Q: What does RPBE at r²SCAN's lattice give for an aluminum–hafnium defect pair (Al(Si)–Hf(Si)) in alpha-quartz SiO₂ (charge 0, C1 symmetry)?
A: The average distance between the defect Al atom and 4 neighboring O atoms is 1.747 Å.

Task: estimate the PBEsol at r²SCAN's lattice result for an aluminum–titanium defect pair (Al(Si)–Ti(Hf)) in zircon-type HfSiO₄ (charge -1, Cs symmetry).
Answer: average distance between the defect Al atom and 4 neighboring O atoms 1.739 Å